First-principles data

Sr2ZrSnO6 (C2/m) / DFT-PBEsol / density: 5.931 g/cm³ / mean distance to the nearest neighbour: 2.151 Å / lattice constant a: 9.937 Å / lattice constant b: 5.756 Å / lattice constant c: 5.782 Å / β of the conventional cell: 125.5 °
BiSb5Ni6 (R32) / DFT-PBEsol / density: 9.419 g/cm³ / mean distance to the nearest neighbour: 2.556 Å / lattice constant a: 6.833 Å / lattice constant c: 15.30 Å / mean distance from Bi to its 6 nearest neighbours: 2.670 Å / mean distance from Sb to its 6 nearest neighbours: 2.599 Å
Ga2Al2AsP3 (Fmm2) / DFT-PBE / density: 3.484 g/cm³ / mean distance to the nearest neighbour: 2.395 Å / lattice constant a: 7.871 Å / lattice constant b: 7.871 Å / lattice constant c: 11.12 Å / mean distance from As to its 4 nearest neighbours: 2.463 Å
Cd8S4TeSe3 (P3m1) / DFT-PBE / density: 5.042 g/cm³ / mean distance to the nearest neighbour: 2.611 Å / lattice constant a: 8.653 Å / lattice constant c: 7.071 Å / mean distance from Se to its 4 nearest neighbours: 2.670 Å / mean distance from Te to its 4 nearest neighbours: 2.805 Å
In2AlGaTe4 (P3m1) / r2SCAN+D3(BJ) / density: 5.213 g/cm³ / mean distance to the nearest neighbour: 2.692 Å / lattice constant a: 4.186 Å / lattice constant c: 17.57 Å / mean distance from Ga to its 4 nearest neighbours: 2.649 Å / mean distance from Al to its 4 nearest neighbours: 2.642 Å
BiSb3S4Br4 (Pm) / PBE+D3(BJ) / density: 5.394 g/cm³ / mean distance to the nearest neighbour: 2.684 Å / lattice constant a: 8.164 Å / lattice constant b: 3.956 Å / lattice constant c: 9.742 Å / β of the conventional cell: 90.13 °
KNa3In2Al2 (P-4m2) / DFT-PBEsol / density: 3.385 g/cm³ / mean distance to the nearest neighbour: 3.128 Å / lattice constant a: 5.135 Å / lattice constant c: 7.287 Å / mean distance from Na to its 8 nearest neighbours: 3.136 Å / mean distance from K to its 8 nearest neighbours: 3.186 Å
TiVWMoS8 (Pmm2) / PBE+D3(BJ) / density: 5.085 g/cm³ / mean distance to the nearest neighbour: 2.377 Å / lattice constant a: 3.170 Å / lattice constant b: 11.80 Å / lattice constant c: 5.544 Å / mean distance from V to its 6 nearest neighbours: 2.352 Å
Ga4Te3SSe2 (P1) / DFT-PBEsol / density: 5.183 g/cm³ / mean distance to the nearest neighbour: 2.449 Å / lattice constant a: 6.823 Å / lattice constant b: 6.960 Å / lattice constant c: 7.637 Å / mean distance from S to its 3 nearest neighbours: 2.378 Å
BaSrHfZrO6 (P4/nmm) / DFT-PBEsol / density: 6.895 g/cm³ / mean distance to the nearest neighbour: 2.228 Å / lattice constant a: 5.860 Å / lattice constant c: 8.286 Å / mean distance from Hf to its 6 nearest neighbours: 2.062 Å / mean distance from Zr to its 6 nearest neighbours: 2.082 Å
Mg2HfTiO6 (P4/mmm) / DFT-PBEsol / density: 5.101 g/cm³ / mean distance to the nearest neighbour: 2.096 Å / lattice constant a: 5.532 Å / lattice constant c: 3.947 Å / mean distance from Mg to its 12 nearest neighbours: 2.775 Å
ZnHg3Te4 (P-43m) / DFT-PBEsol / density: 7.479 g/cm³ / mean distance to the nearest neighbour: 2.708 Å / lattice constant a: 6.394 Å / mean distance from Hg to its 4 nearest neighbours: 2.812 Å / mean distance from Zn to its 4 nearest neighbours: 2.645 Å
BiMnO3 (R3c) / DFT-PBEsol / density: 8.645 g/cm³ / mean distance to the nearest neighbour: 2.045 Å / lattice constant a: 5.522 Å / lattice constant c: 13.61 Å / mean distance from Mn to its 6 nearest neighbours: 1.996 Å; vs experiment: BiMnO3 (perovskite): density 8.43 g/cm³ (from unit-cell volume)
K2Pb3P (R-3m) / DFT-r2SCAN / density: 6.441 g/cm³ / mean distance to the nearest neighbour: 3.343 Å / lattice constant a: 6.522 Å / lattice constant c: 15.34 Å / mean distance from Pb to its 6 nearest neighbours: 3.232 Å / mean distance from P to its 6 nearest neighbours: 3.176 Å
Ba2ZnBiSb (Ima2) / DFT-PBE / density: 5.894 g/cm³ / mean distance to the nearest neighbour: 3.070 Å / lattice constant a: 7.135 Å / lattice constant b: 14.43 Å / lattice constant c: 7.341 Å / mean distance from Bi to its 2 nearest neighbours: 2.887 Å
Si3GeO8 (P3m1) / DFT-PBE / density: 2.122 g/cm³ / mean distance to the nearest neighbour: 1.633 Å / lattice constant a: 5.396 Å / lattice constant c: 8.842 Å / mean distance from Si to its 4 nearest neighbours: 1.629 Å / mean distance from Ge to its 4 nearest neighbours: 1.731 Å
YSc2AlN4 (Pmmm) / DFT (LDA) / density: 4.902 g/cm³ / mean distance to the nearest neighbour: 2.157 Å / lattice constant a: 3.114 Å / lattice constant b: 4.558 Å / lattice constant c: 6.248 Å / mean distance from Sc to its 6 nearest neighbours: 2.231 Å
Al6As2PSb3 (P31m) / DFT-PBE / density: 3.740 g/cm³ / mean distance to the nearest neighbour: 2.502 Å / lattice constant a: 7.250 Å / lattice constant c: 6.905 Å / mean distance from As to its 4 nearest neighbours: 2.541 Å / mean distance from P to its 4 nearest neighbours: 2.446 Å
Ba2ZrRuO6 (P4/mmm) / DFT-PBEsol / density: 6.877 g/cm³ / mean distance to the nearest neighbour: 2.186 Å / lattice constant a: 5.765 Å / lattice constant c: 4.090 Å / mean distance from Ba to its 12 nearest neighbours: 2.886 Å
Ag4Cu4Zn3Cd (Pmm2) / DFT-PBEsol / density: 8.849 g/cm³ / mean distance to the nearest neighbour: 2.582 Å / lattice constant a: 4.855 Å / lattice constant b: 5.458 Å / lattice constant c: 7.042 Å / mean distance from Cd to its 16 nearest neighbours: 3.047 Å
Ga4AsP3 (P-43m) / DFT-PBEsol / density: 4.481 g/cm³ / mean distance to the nearest neighbour: 2.371 Å / lattice constant a: 5.491 Å / mean distance from P to its 4 nearest neighbours: 2.364 Å / mean distance from As to its 4 nearest neighbours: 2.420 Å
Sn2Pb3Ge3Te2Se6 (Cm) / rVV10 / density: 6.366 g/cm³ / mean distance to the nearest neighbour: 2.766 Å / lattice constant a: 9.377 Å / lattice constant b: 8.491 Å / lattice constant c: 12.70 Å / β of the conventional cell: 111.2 °
Au2AlGa3 (Pn-3m) / DFT-PBE / density: 8.905 g/cm³ / mean distance to the nearest neighbour: 2.672 Å / lattice constant a: 6.171 Å / mean distance from Ga to its 4 nearest neighbours: 2.672 Å / mean distance from Al to its 4 nearest neighbours: 2.672 Å
Ge4S7Se (P3m1) / PBE+D3(BJ) / density: 4.170 g/cm³ / mean distance to the nearest neighbour: 2.430 Å / lattice constant a: 3.432 Å / lattice constant c: 23.19 Å / mean distance from Ge to its 6 nearest neighbours: 2.435 Å
HfTi3O8 (Immm) / DFT-PBEsol / density: 5.742 g/cm³ / mean distance to the nearest neighbour: 1.957 Å / lattice constant a: 6.023 Å / lattice constant b: 6.551 Å / lattice constant c: 6.598 Å / mean distance from Ti to its 6 nearest neighbours: 1.965 Å
ZrTi3O8 (C222) / DFT-PBE / density: 4.053 g/cm³ / mean distance to the nearest neighbour: 1.954 Å / lattice constant a: 5.444 Å / lattice constant b: 10.02 Å / lattice constant c: 5.451 Å / mean distance from Ti to its 6 nearest neighbours: 1.978 Å
AlGa2Nb3N8 (Pm) / DFT (LDA) / density: 4.748 g/cm³ / mean distance to the nearest neighbour: 1.868 Å / lattice constant a: 8.278 Å / lattice constant b: 3.261 Å / lattice constant c: 8.310 Å / β of the conventional cell: 119.7 °
In2Al4AsP5 (P3m1) / DFT-PBEsol / density: 3.500 g/cm³ / mean distance to the nearest neighbour: 2.408 Å / lattice constant a: 3.978 Å / lattice constant c: 19.64 Å / mean distance from As to its 4 nearest neighbours: 2.451 Å / mean distance from P to its 4 nearest neighbours: 2.442 Å
HfTi2Zr3N4 (Cm) / DFT-PBEsol / density: 7.658 g/cm³ / mean distance to the nearest neighbour: 2.136 Å / lattice constant a: 15.35 Å / lattice constant b: 3.166 Å / lattice constant c: 5.391 Å / β of the conventional cell: 91.61 °
SiSn (Cm) / DFT-PBEsol / density: 4.558 g/cm³ / mean distance to the nearest neighbour: 2.490 Å / lattice constant a: 13.98 Å / lattice constant b: 4.226 Å / lattice constant c: 11.99 Å / β of the conventional cell: 115.1 °
Si3Ge3N8 (P-6) / DFT-PBEsol / density: 4.323 g/cm³ / mean distance to the nearest neighbour: 1.766 Å / lattice constant a: 7.834 Å / lattice constant c: 2.994 Å / mean distance from Si to its 4 nearest neighbours: 1.747 Å
Sr3ZrHfTiO9 (Amm2) / DFT-r2SCAN / density: 5.987 g/cm³ / mean distance to the nearest neighbour: 2.135 Å / lattice constant a: 4.065 Å / lattice constant b: 5.732 Å / lattice constant c: 17.25 Å / mean distance from Ti to its 6 nearest neighbours: 1.975 Å